Calculated properties

Crystal & Space group & Case & Functional & Remark & E$_{surf}$ [J m-2] \\
\hline
Al$_3$Ru$_4$Mo(100) surface & I4/mmm & 8.5 Å thick layer & HISS & doubtful: it includes the strain energy of another functional's geometry & 2.99 \\
NaLiNb2Se4 & P-3m1 & (10-10) surface, 12.1 Å film & SOGGA & doubtful: it includes the strain energy of another functional's geometry & 1.25 \\
Ru$_4$WTi$_3$(11$\bar{2}$0) surface & R$\bar{3}$m & 10.8 Å thick layer & HSE06 & doubtful: it includes the strain energy of another functional's geometry & 2.45 \\
La3GeS2 & P-3m1 & (11-20) surface, 8.5 Å film & PET-OMat-S (machine-learned potential) & - & 0.92 \\
Sc$_2$MgO(11$\bar{2}$0) surface & R3m & 9.6 Å thick layer & MACE-MPA-0 (machine-learned potential) & - & 1.12 \\
PdBi$_2$(110) surface & Fm$\bar{3}$m & 11.9 Å thick layer & LDA & doubtful: it includes the strain energy of another functional's geometry & 0.77 \\
Sn5As4P & I4/mmm & (100) surface, 6.0 Å film & MACE-MPA-0 (machine-learned potential) & doubtful: the cell's symmetry or starting geometry may have kept it from a lower structure & 0.49 \\
Mo$_3$V(110) surface & Fm$\bar{3}$m & 6.5 Å thick layer & PET-OMat-S (machine-learned potential) & - & 2.85 \\
TaInBaO$_5$(010) surface & C2/c & 9.7 Å thick layer & r2SCAN+D3(BJ)-ATM & - & 2.13 \\
InNiRuZr(110) surface & F$\bar{4}$3m & 6.7 Å thick layer & HSE12s & doubtful: it includes the strain energy of another functional's geometry & 1.69 \\
Mg6RhBi2 & P-62m & (10-10) surface, 7.0 Å film & r2SCAN & - & 0.48 \\
Ni2PtF8 & C2/m & (110) surface, 10.8 Å film & PBEsol & not the ground state & 0.92 \\
BiIrO$_4$(001) surface & P2$_1$/c & 3.7 Å thick layer & vdW-DF-cx & doubtful: it includes the strain energy of another functional's geometry & 0.94 \\
Nb6FeAs2 & P-62m & (10-10) surface, 18.3 Å film & HSE06 & doubtful: it includes the strain energy of another functional's geometry & 1.83 \\
Cu4GaTe5 & R3m & (11-20) surface, 4.2 Å film & r2SCAN & - & 0.29 \\
Al$_4$FeMn(101) surface & P4/mmm & 5.6 Å thick layer & PBEsol+SOC & doubtful & 2.36 \\
VTiO$_4$(110) surface & I4$_1$md & 11.4 Å thick layer & MACE-MPA-0 (machine-learned potential) & - & 0.60 \\
HgPb$_2$S$_2$I$_2$(010) surface & C2/m & 6.6 Å thick layer & r2SCAN & - & 0.29 \\
MnFeGa & I4mm & (110) surface, 7.3 Å film & PET-OMat-S (machine-learned potential) & - & 1.80 \\
wurtzite-derived orthorhombic SnZnN$_2$(100) surface & Pna2$_1$ & 8.8 Å thick layer & LAK & doubtful: it includes the strain energy of another functional's geometry & 1.62 \\
Bi$_2$AuPd$_3$Sb$_6$(0001) surface & R$\bar{3}$ & 7.4 Å thick layer & r2SCAN+SOC & doubtful: it includes the strain energy of another functional's geometry & 0.81 \\
IrYGe(110) surface & Pnma & 5.4 Å thick layer & r2SCAN+SOC & doubtful: it includes the strain energy of another functional's geometry & 1.79 \\
TeSe(001) surface & P2$_1$2$_1$2$_1$ & 11.2 Å thick layer & PBEsol & - & 0.13 \\
NbTaTi(100) surface & I4mm & 6.5 Å thick layer & PET-OMAD-S (machine-learned potential) & doubtful: the cells may differ in a second way, such as a distortion that only some of them made, so their differences needn't come from the stated change & 2.19 \\
TiZrAs$_2$Te$_2$(100) surface & Imm2 & 5.4 Å thick layer & PBEsol & - & 1.05 \\
NiPt$_3$Ta(110) surface & C2/c & 8.5 Å thick layer & PET-OMat-S (machine-learned potential) & - & 2.11 \\
Bi$_2$O$_3$(010) surface & Pbcn & 10.4 Å thick layer & r2SCAN & - & 0.27 \\
ZnTi$_2$O(001) surface & Cmcm & 4.1 Å thick layer & LDA & doubtful: it includes the strain energy of another functional's geometry & 1.68 \\
PtPS(110) surface & P2$_1$3 & 8.2 Å thick layer & LDA & doubtful: it includes the strain energy of another functional's geometry & 1.12 \\
Ag$_4$Si(110) surface & P$\bar{4}$2$_1$c & 7.7 Å thick layer & LDA & doubtful: it includes the strain energy of another functional's geometry & 1.20 \\
GaCo$_2$Ge(110) surface & Fm$\bar{3}$m & 4.0 Å thick layer & PBEsol & - & 1.42 \\
V2Sn & I4/mmm & (100) surface, 4.8 Å film & MACE-MPA-0 (machine-learned potential) & - & 1.81 \\